Simulation summary

Crystal	System	Functional	Remark	Initial-state O 1s binding energy relative to the average for oxygen in the defect-free film [eV]	Initial-state ΔBE(O 1s) vs. the same atom without the defect [eV]
amorphous InGaZnO4 (cooled at 3 K/ps)	O atom (neighbours Ga at 1.84 Å (which has 4 O), Ga at 1.91 Å (5 O), Zn at 2.09 Å (4 O), In at 2.65 Å (6 O); 2.54 Å from the defect) at interstitial H (charge -1; as H on metal; nearest metals Zn at 1.8 Å, Zn at 2.0 Å, Ga at 2.0 Å, Ga at 2.8 Å and Zn at 3.1 Å)	r²SCAN	not checked against measurements; a learned potential made the glass; usually not the lowest form at this charge; without the cell's charged background, about 0.2 eV higher per unit of positive charge; with the core hole its sign may differ	-0.55	-0.59